Simulation summary

- RhSi (Pnma), B trapped at a vacancy of Si, B next to 6 Rh and 2 Si, including the vacancy's formation, B taken from α-rhombohedral B, removed Si referred to the pure element: DFT-r2SCAN (remark: not checked against measurements) solution energy without ZPE correction 2.03 eV
- dititanium nitride (No. 136), Ta_i: RPBE on r2SCAN geometries (remark: not checked against measurements; it pushes an atom of Ti off its site) Ta defect formation energy (reference: elemental bulk Ta) 5.57 eV
- trinickel silicide (No. 221), oxygen trapped by the silicon vacancy, O coordination: 4 Ni, incl. E_f(V_Si) vs. elemental Si, O source: O2 gas: RPBE on rescaled r2SCAN geometries (remark: not checked against measurements) solution energy without ZPE correction 3.36 eV, energy of solution corrected for zero-point vibrations using r2SCAN frequencies 3.38 eV
- Nb4N3 (I4/mmm), interstitial W: RPBE on r2SCAN geometries (remark: not checked against measurements) W defect formation energy (reference: elemental bulk W) 7.63 eV
- zirconium nitride (No. 225), Pt_N, chemical potentials bounded by the elemental phases or spontaneous vacancy formation, competing compounds not considered: DFT-r2SCAN (remark: not checked against measurements) Pt impurity formation energy in the Zr-rich limit, referenced to bulk Pt 2.20 eV, Pt impurity formation energy in the N-rich limit, referenced to bulk Pt 4.41 eV
- TiAl3 (I4/mmm), Ta on Al's site, the lowest of the inequivalent sites: DFT-r2SCAN (remark: not checked against measurements) Ta impurity formation energy, referenced to bulk Ta and bulk Al 0.66 eV
- tantalum disilicide (No. 180), Na_i: DFT-r2SCAN (remark: not checked against measurements; it pushes an atom of Si off its site) Na defect formation energy (reference: elemental bulk Na) 6.74 eV
- Si27C18O45H54 model of organosilicate glass (SiCOH) with a methyl-to-silicon ratio of 2:3, one N2 molecule, lowest-energy site in one cell, centered 3.12 Å from the nearest atom of the pristine glass, shortest contact N–H 2.66 Å: r2SCAN+rVV10 (remark: not checked against measurements; the glass is a bond-switching model) insertion energy (from the gas phase, negative when bound) -0.27 eV, solution-energy zero-point correction ΔE_ZPE 0.02 eV
- tungsten (No. 229), B bound to a monovacancy, relative to the vacancy-free host, B adjacent to 5 W, B2H6 as B source and H2 as by-product: RPBE on rescaled r2SCAN geometries (remark: not checked against measurements) solution energy without ZPE correction 2.79 eV, energy of solution corrected for zero-point vibrations using r2SCAN frequencies 2.42 eV
- ScAl3 (Pm-3m), sodium-for-scandium substitution, rich limits from the elemental reference phases or the onset of spontaneous vacancy formation, neglecting secondary compound phases: DFT-r2SCAN (remark: not checked against measurements) Na impurity formation energy in the Al-rich limit, referenced to bulk Na 0.63 eV, Na impurity formation energy in the Sc-rich limit, referenced to bulk Na 2.60 eV
- Rh (Fm-3m), interstitial P, most stable site, P next to 6 Rh, P taken from PH3 with release of H2: PBEsol on rescaled r2SCAN geometries (remark: not checked against measurements) solution energy without ZPE correction 0.92 eV, energy of solution corrected for zero-point vibrations using r2SCAN frequencies 0.78 eV
- amorphous Al3O3N, one He atom, at one cell's lowest site, centred 2.18 Å from the nearest atom of the undisturbed glass, closest contact He to Al 2.20 Å: r2SCAN on r2SCAN+rVV10 geometries (remark: not checked against measurements; a learned potential made the glass) insertion energy (from the gas phase, negative when bound) 0.40 eV
- Cu atom inserted into amorphous Si3N4, +2 charge state, Fermi level at the middle of the gap, averaged over supercells using the most stable site in each: DFT-r2SCAN (remark: not checked against measurements; a learned potential made the glass; the guest binds to a flaw of the glass in some cells) solution energy with respect to elemental bulk Cu 2.98 eV, solution energy referenced to the isolated Cu atom -0.91 eV
- tungsten mononitride (No. 221), F_i, most stable configuration, F on the site of a displaced N atom, 4 W and 1 N neighboring F, host N left off lattice positions, F from HF with H2 evolution: r2SCAN+rVV10 on rescaled r2SCAN geometries (remark: not checked against measurements; the lowest interstitial has a host atom off its site, which may take a high barrier to reach; in the undisturbed crystal it would dissolve less, bind to vacancies much more strongly and perhaps move faster) solution energy without ZPE correction 1.56 eV, energy of solution corrected for zero-point vibrations using r2SCAN frequencies 1.51 eV
- purple plague (No. 225), fluorine trapped by the gold vacancy, F uptake from HF with H2 evolution, at a site bordered by 2 Al, counting the cost of creating the vacancy by moving one Au to its elemental phase: PBEsol on rescaled r2SCAN geometries (remark: not checked against measurements) solution energy without ZPE correction 2.21 eV, energy of solution corrected for zero-point vibrations using r2SCAN frequencies 2.15 eV
- tantalum nitride (No. 189), fluorine trapped by the nitrogen vacancy, F coordination: 5 Ta, incl. E_f(V_N) vs. elemental N, F source: F2 gas: DFT-r2SCAN (remark: not checked against measurements) solution energy without ZPE correction 2.39 eV, E_sol (with ZPE) 2.41 eV